DFT results

According to PW6B95-D3(BJ)//ωB97X-D3(BJ), the gas-phase oxidative addition MoHCp(CO)2 + CH3CH2I → MoH(C2H5)CpI(CO)2 (remark: the same calculation in ωB97M-V missed its lab check on transition metals' reaction enthalpies) has a reaction enthalpy at 298 K of -132.7 kJ/mol. At the ωB97M-V//ωB97X-D3(BJ) level, the metathesis reaction WBr5 + TiCl4 → WBr4Cl + TiBrCl3 in the gas phase (remark: not checked against measurements; strong spin-orbit coupling is left out) shows a reaction enthalpy at 298 K of -0.1 kJ/mol, a Gibbs energy of reaction at 100 °C and 1 bar of -4.6 kJ/mol, a Gibbs energy of reaction at 200 °C and 1 bar of -5.9 kJ/mol, a Gibbs energy of reaction at 300 °C and 1 bar of -7.1 kJ/mol and a Gibbs energy of reaction at 400 °C and 1 bar of -8.3 kJ/mol.